We ran HSE06+D3(BJ) on C$_{10}$H$_{6}$Cl$_{2}$N$_{2}$O$_{4}$ (P$\bar{1}$, triclinic) (ε$_{biax}$ = +2% in the (001) plane) (remark: doubtful: the cell isn't fully relaxed) and found that its calculated direct gap E$_{g}$,dir is 2.470 eV, its ΔE vs. the undeformed cell is 0.561 meV/atom and its average in-plane stress (tensile positive) is 0.348 GPa.
When CaB2S4 (I4/m) is calculated with DFT-r2SCAN, the calculated band gap is 3.2 eV.
When strontium indate (Ama2, orthorhombic) (ε$_{biax}$ = +1.5% in the (001) plane) is calculated with DFT-HSE06, the calculated band gap is 2.8 eV. Experimentally, unstrained SrIn2O4 (tunnel structure, Pnma) has a band gap of 3.6 eV.
When SrSc$_{2}$HfO$_{6}$ (P4/mmm, tetragonal) is calculated with DFT-HSE06, the atomic volume is 12 Å3/atom.